Calculated properties

We ran r²SCAN on a regular aluminum–oxygen bond near the interface of Al2O3 on As-terminated In0.5Ga0.5As(001) (1.0 Å into the amorphous Al2O3 from interface 1, the upper As-terminated (001) face of In0.5Ga0.5As against Al2O3, total charge 0, reaction: Al-O + HCl → Al-Cl + H-O) (remark: one path at one site in one model; the bonds that change differ from those named; an end point may not be fully relaxed; more than one step, with one saddle converged; not checked against measurements) and found that its E_TS − E(site⁰) − E(HCl, gas) is 1.99 eV.
We ran RPBE on an O vacancy near the interface of m-HfO2(001) on a-SiO2 (6.0 Å into the amorphous SiO2 from interface 1, total charge 0, reaction: Si-Si + HCl → Si-Cl + H-Si) (remark: one path at one site in one model; not checked against measurements) and found that its E_TS − E(site⁰) − E(HCl, gas) is 2.26 eV and its formation energy of the final state from the neutral site and gas-phase HCl is 0.46 eV.
When an intact Si-O bond near the SiO2/Si interface on the (001) face (0.7 Å into the amorphous SiO2 from interface 1, total charge 0, reaction: among the atoms of Si-O + HCl, a step that breaks Cl-H and forms Si-Cl and O-H) is calculated with HSE06 (remark: one path at one site in one model; a more direct path may be much lower; not checked against measurements), the E_TS − E(site⁰) − E(HCl, gas) is 1.70 eV.